hexagonal GaTi₄C₂ (No. 194) was studied in r2SCAN, where its volume per atom equals 13.4 Å³ per atom.

Within r2SCAN, ScCoSi (P4/nmm) is found to have an incompressibility of 122 GPa.